Formula, Space group, Theory, Result, measured
In2AlCrS6 (indium aluminum chromium sulfide), "C2/c, No. 15", r²SCAN, energy above the ground-state hull 62 meV per atom; cohesive energy per atom 3.86 eV per atom; crystallographic density Dx 3.98 g/cc, -
BaSr3Mo4O12 (barium strontium molybdenum oxide), "P4/nmm, No. 129", r2SCAN+U, energy above the ground-state hull 21 meV per atom; crystallographic density Dx 6.15 g/cc, -
Fe2Mo2O7(SeO3)2·H2O, C2/c, r2SCAN+U, energy above the ground-state hull 0.0 meV per atom; crystallographic density Dx 4.19 g/cc, "density = 4.223 g/cm³ (calculated from cell, X-ray diffraction)"
Bi2PbTe2Se2, "R-3m, No. 166", r2SCAN+rVV10, energy above the ground-state hull 0.0 meV per atom; cohesive energy per atom 3.10 eV per atom; crystallographic density Dx 7.73 g/cc; formation energy with SOC -0.347 eV per atom, -